Calculated properties

Task: estimate the r²SCAN+rVV10 result for TiTaCo2Si2 [Amm2].
Answer: formation energy per atom -0.28 eV/atom

Q: What does r2SCAN give for Ti3V2CrN6 [C2/m]?
A: The formation energy per atom is -1.50 eV/atom.

Q: What does r2SCAN give for ZrSn3Se8 [P2/m] (remark: doubtful: it includes the strain energy of another functional's geometry)?
A: The formation energy per atom is -0.68 eV/atom.

Q: What does r2SCAN give for AlN₂Zr [I4₁/amd, tetragonal]?
A: The formation energy per atom is -1.41 eV/atom.

Q: What does optB88-vdW give for ordered Sn₀.₈Si₀.₂S₀.₈Se₁.₂ [P3m1, trigonal]?
A: The formation energy per atom is -0.33 eV/atom.

Task: estimate the r²SCAN+rVV10 result for BaO₈Si₂Sr₂Zn [P3̄m1, trigonal].
Answer: formation energy per atom -3.10 eV/atom

Q: What does PBEsol give for GePtSi [Pmn2₁, orthorhombic]?
A: The formation energy per atom is -0.44 eV/atom.

Task: estimate the LDA result for In₆Sb₃SeTe₂ [C2/m, monoclinic] (remark: doubtful: it includes the strain energy of another functional's geometry).
Answer: formation energy per atom -0.19 eV/atom

Task: estimate the r²SCAN+rVV10 result for ordered Cd₀.₄Zn₀.₆S₀.₂Se₀.₈ [R3m, rhombohedral].
Answer: formation energy per atom -0.80 eV/atom

Task: estimate the GAM result for Sn4PbSeTe4 [Cm] (remark: doubtful: it relaxed to a cell whose proportions differ from the given one's by over 8%).
Answer: formation energy per atom -0.27 eV/atom

Q: What does PET-MAD-S 1.6 (machine-learned potential) give for In2AlGaS6 [P1]?
A: The formation energy per atom is -0.90 eV/atom.

Q: What does PET-MAD-S 1.6+D3(BJ) (machine-learned potential) give for ordered Ba₂AuAs₀.₅P₀.₅ [P2/m, monoclinic]?
A: The formation energy per atom is -1.08 eV/atom.

Q: What does r2SCAN give for AgBS₂ [I4̄2d, tetragonal]?
A: The formation energy per atom is -0.34 eV/atom.

Task: estimate the PET-MAD-S 1.6 (machine-learned potential) result for AlIn₆Zr [P4/mmm, tetragonal].
Answer: formation energy per atom -0.08 eV/atom

Task: estimate the MACE-MPA-0 (machine-learned potential) result for Cd3HgSb4As2P2 [Cm].
Answer: formation energy per atom 0.11 eV/atom

Q: What does PBEsol give for ZrTi2Os3 [P-3m1]?
A: The formation energy per atom is -0.61 eV/atom.

Q: What does r2SCAN give for Au₂SSnTe₂ [P3m1, trigonal]?
A: The formation energy per atom is -0.08 eV/atom.

Task: estimate the vdW-DF3-opt1 result for IrTa [P4/mmm, tetragonal].
Answer: formation energy per atom -0.59 eV/atom

Q: What does LDA give for C₂GaGeNb₄ [P6̄m2, hexagonal] (remark: doubtful: it includes the strain energy of another functional's geometry)?
A: The formation energy per atom is -0.62 eV/atom.

Task: estimate the r2SCAN result for RbTe [Pbam, orthorhombic].
Answer: formation energy per atom -1.03 eV/atom

Task: estimate the PBEsol result for Ac₄Cl₄S₃Se [P4̄3m, cubic].
Answer: formation energy per atom -2.34 eV/atom

Q: What does LDA give for Cd₂NbO₆Y [R3, rhombohedral]?
A: The formation energy per atom is -2.56 eV/atom.

Q: What does MS2 give for AgAu₂BaCa [I4̄m2, tetragonal] (remark: doubtful: it includes the strain energy of another functional's geometry)?
A: The formation energy per atom is -0.51 eV/atom.

Task: estimate the PBEsol result for Mg2Sc2Au2AgZn [P-4m2].
Answer: formation energy per atom -0.55 eV/atom

Q: What does PBEsol give for Cd4HgZnTe6 [P3m1]?
A: The formation energy per atom is -0.33 eV/atom.

Q: What does LDA give for RuCoAl2 [Cmmm]?
A: The formation energy per atom is -0.66 eV/atom.

Q: What does SevenNet-0 (machine-learned potential) give for Fe₂Ni₂Tl [R3̄m, rhombohedral]?
A: The formation energy per atom is 0.20 eV/atom.

Task: estimate the PET-OMat-S (machine-learned potential) result for ordered In₀.₄Al₀.₆As₀.₆P₀.₄ [Imm2, orthorhombic].
Answer: formation energy per atom -0.39 eV/atom

Task: estimate the r²SCAN+D3(BJ)-ATM result for Pd₅SeZn [P4/mmm, tetragonal].
Answer: formation energy per atom -0.35 eV/atom

Q: What does r²SCAN+rVV10 give for CaGa₂Pt₂Sc [P3̄m1, trigonal] (remark: doubtful: it includes the strain energy of another functional's geometry)?
A: The formation energy per atom is -1.05 eV/atom.

Q: What does r²SCAN+SOC give for ScZrW4 [F-43m]?
A: The formation energy per atom is -0.03 eV/atom.

Q: What does optB86b-vdW give for GaInMg₅ [P4/mmm, tetragonal]?
A: The formation energy per atom is -0.07 eV/atom.